First-principles data

## CaYAgS₃ (space group #12)
DSH results
computed E_gap: 2.13 eV

## TiGe₂ (space group #139)
LDA results
N(E) within ~0.2 eV of E_F: 0.902 states/eV per atom
Fermi velocity averaged over the Fermi surface: 4.263 10⁵ m/s

## ScTiPt₄Al₂ (space group #123)
BLYP results
cell volume per atom: 16.7 Å³ per atom

## Gd₃ZrO (space group #115)
PBEsol results
bulk modulus: 79 GPa

## Hf4N3 (space group I4/mmm)
PBEsol results
heat of formation: -1.62 eV atom⁻¹

## Li2AgBiBr6 (space group R3)
PBEsol results
computed minimum direct band gap: 2.734 eV

## TiAgCu (space group #107)
WC results
net magnetization: 0.13 μB/atom

## MnCuPtAu (space group #47)
HSEsol results
N(E) within ~0.4 eV of E_F: 0.183 states/eV per atom
highest spin moment of any atom: 4.412 μ_B

## 1T-PtS₂, +2.25% shear deformation between [1-100] and [0001]
GFN1-xTB (tight binding) results
remark: doubtful: it relaxed to a cell whose proportions differ from the given one's by over 8%
E(ε) − E(0): -48.11 meV atom⁻¹
tangential stress: 1.460 GPa

## HfTiSe₂Te₂ (space group #156), biaxially strained by +2% in the (0001) plane, cell otherwise fixed
PBEsol+DMFT results
largest local d moment surviving at long times in the paramagnet: 0.118 μ_B
largest instantaneous d-electron local moment: 1.482 μ_B
QP mass enhancement: 1.128

## Mg₄LaGa₃ (space group #123)
r2SCAN results
basal-plane resistivity due to electron-phonon scattering at 300 K: 13.24 μΩ cm
phonon-limited electrical resistivity ρ_c at 300 K: 25.59 μΩ cm
EPC constant λ: 0.265
mean free path of electrons at 300 K: 13.45 nm

## MgCu2In (space group Fm-3m)
r2SCAN results
elastic modulus C44: 76.72 GPa
Poisson's ratio (Voigt–Reuss–Hill average): 0.305

## FeSc₃N (space group #221)
PET-OMat-S (machine-learned potential) results
longitudinal wave speed c_L in a polycrystal: 6.559 km/s
transverse wave speed c_T in a polycrystalline solid: 3.852 km/s
θ_D from elastic constants: 496.2 K

## HfTi₂GaB (space group #123)
r2SCAN results
crystallographic density D_x: 7.239 g/cm^3
mean distance to the closest neighbouring atom: 2.329 Å
a-axis length: 4.262 Å
c lattice constant: 4.480 Å
mean bond length between the Ga site and its 12 nearest neighbours: 3.066 Å

## AgCuBr6 (space group P312)
SevenNet-l3i5 (machine-learned potential) results
remark: doubtful: it relaxed to a cell whose proportions differ from the given one's by over 8%
elastic modulus C11: 24.79 GPa
elastic modulus C12: 19.95 GPa
elastic modulus C13: 15.98 GPa
elastic modulus C33: 22.56 GPa
elastic modulus C44: -5.72 GPa

## Sr₄Zn (space group #221)
r2SCAN results
cell volume per atom: 50.1 Å³ per atom

## ScPdPtZn (space group #216)
PBEsol results
remark: doubtful: the cell is unstable against strain in DFT
elastic modulus C11: 139.9 GPa
elastic modulus C12: 162.7 GPa
elastic modulus C44: 68.70 GPa

## NbMo₇ (space group #123)
PBEsol results
remark: without LO-TO splitting
highest Γ-point phonon frequency: 273 cm^-1

## SnGe (space group #8)
optB88-vdW results
N(E) within ~0.2 eV of E_F: 0.413 states/eV per atom
Fermi velocity averaged over the Fermi surface: 6.049 10⁵ m/s

## HgGa₂PbBr₄ (space group #12)
r2SCAN results
heat of formation: -0.73 eV atom⁻¹

## MgLu2SiO6 (space group I4/m)
PBEsol results
lowest zone-center optical phonon frequency (negative if imaginary): -203.8 cm^-1
mean clamped-ion dielectric constant: 4.356
polarization-averaged long-wavelength refractive index: 2.087
Δn (n_e − n_o): 0.107

## Sn₃Ge₃Si₂ (space group #156)
LDA results
heat of formation: 0.10 eV atom⁻¹

## ZnTiPt₆ (space group #123)
HSE06 results
remark: without LO-TO splitting
highest Γ-point phonon frequency: 241 cm^-1

## Zn₂SSe (space group #156)
BEEF-vdW results
computed minimum direct band gap: 1.394 eV